Sr₂CuRuO₆ (P4/mbm) | DFT-r2SCAN | V/N 11.8 Å³/atom